{"compound": "SrLa2O4", "space_group": "Cmcm", "method": "r²SCAN", "formation energy [eV per atom]": -3.42}
{"compound": "In2(CN2)3", "space_group": "P-31c", "method": "r²SCAN", "formation energy [eV per atom]": 0.37}
{"compound": "GdSn22NbO48", "space_group": "Cmm2", "method": "r²SCAN", "formation energy [eV per atom]": -1.98}
{"compound": "gadolinium titanium tantalate (GdTiTaO₆)", "space_group": "No. 14", "method": "r²SCAN", "formation energy [eV per atom]": -3.45}